Simulation summary

Al3B2N5 (R3m), neutral N vacancy (site 2 of 5), 40-atom cell by r²SCAN+rVV10 (remark: doubtful) => total spin moment m_s of the cell 0.125 Bohr magnetons, largest single-site spin moment (m_max) 0.012 Bohr magnetons
Cs2AuP (Cmcm, no. 63) by PET-OMat-S+D3(BJ) (machine-learned potential) => atomic volume 34.3 Å³/atom
Fe3Al2B2 (Cmmm, no. 65) by HSE12 => DOS within ~0.2 eV of E_F 0.201 states/eV per atom, spin polarization near the Fermi level -33.15 %, largest single-site spin moment (m_max) 2.171 Bohr magnetons
Co3Ag (P-6m2, no. 187) by EAM (force field) => bulk modulus K 155 GPa